Simulation summary

* GaSb [P3m1, no. 156], neutral antimony vacancy, 36-atom supercell: DFT-PBEsol avg. 1NN radial relaxation around the defect (+ outward, − inward) -0.397 Å, max. displacement of host atoms 0.970 Å